Mg$_2$Ga(10$\bar{1}$0) in No. 189, 20.1 Å thin film by PET-OMAD-S (machine-learned potential) → specific surface energy 0.76 J/m^2